Calculated properties

1. tetragonal MgFePt<sub>6</sub> [#123]: r²SCAN imaginary dielectric function ε<sub>2</sub> (interband only) at 3 eV 16, imaginary dielectric function ε<sub>2</sub> (interband only) at 5 eV 5.1
2. tetragonal NbPd<sub>4</sub>Al<sub>5</sub> [#123]: r²SCAN imaginary dielectric function ε<sub>2</sub> (interband only) at 3 eV 7.9, imaginary dielectric function ε<sub>2</sub> (interband only) at 5 eV 6.1
3. tetragonal ZrNi<sub>2</sub>Si<sub>2</sub> [#129]: r²SCAN imaginary dielectric function ε<sub>2</sub> (interband only) at 0.5 eV 43, imaginary dielectric function ε<sub>2</sub> (interband only) at 0.75 eV 37, imaginary dielectric function ε<sub>2</sub> (interband only) at 1 eV 23, imaginary dielectric function ε<sub>2</sub> (interband only) at 1.25 eV 21, imaginary dielectric function ε<sub>2</sub> (interband only) at 1.5 eV 16, imaginary dielectric function ε<sub>2</sub> (interband only) at 2 eV 20
4. tetragonal Ca<sub>2</sub>AgZn [#123]: r²SCAN imaginary dielectric function ε<sub>2</sub> (interband only) at 3 eV 6.3, imaginary dielectric function ε<sub>2</sub> (interband only) at 5 eV 3.5
5. Rh4IrZn [Pmmm]: r²SCAN imaginary dielectric function ε<sub>2</sub> (interband only) at 0.5 eV 191, imaginary dielectric function ε<sub>2</sub> (interband only) at 0.75 eV 119, imaginary dielectric function ε<sub>2</sub> (interband only) at 1 eV 101, imaginary dielectric function ε<sub>2</sub> (interband only) at 1.25 eV 75, imaginary dielectric function ε<sub>2</sub> (interband only) at 1.5 eV 56, imaginary dielectric function ε<sub>2</sub> (interband only) at 2 eV 30
6. NiGaGe [R-3m]: r²SCAN imaginary dielectric function ε<sub>2</sub> (interband only) at 0.5 eV 65, imaginary dielectric function ε<sub>2</sub> (interband only) at 0.75 eV 25, imaginary dielectric function ε<sub>2</sub> (interband only) at 1 eV 14, imaginary dielectric function ε<sub>2</sub> (interband only) at 1.25 eV 11, imaginary dielectric function ε<sub>2</sub> (interband only) at 1.5 eV 10, imaginary dielectric function ε<sub>2</sub> (interband only) at 2 eV 11
7. orthorhombic MgPdSn<sub>2</sub> [#63]: r²SCAN imaginary dielectric function ε<sub>2</sub> (interband only) at 3 eV 13, imaginary dielectric function ε<sub>2</sub> (interband only) at 5 eV 6.3
8. orthorhombic La<sub>3</sub>Sb<sub>2</sub>Se [#71]: r2SCAN+rVV10 imaginary dielectric function ε<sub>2</sub> (interband only) at 0.5 eV 2.9, imaginary dielectric function ε<sub>2</sub> (interband only) at 0.75 eV 0.70, imaginary dielectric function ε<sub>2</sub> (interband only) at 1 eV 0.33, imaginary dielectric function ε<sub>2</sub> (interband only) at 1.25 eV 0.34, imaginary dielectric function ε<sub>2</sub> (interband only) at 1.5 eV 2.8, imaginary dielectric function ε<sub>2</sub> (interband only) at 2 eV 7.1